First-principles data

Hf2TaNbCr2N6 in C2; PBEsol; volume 10 Å³/atom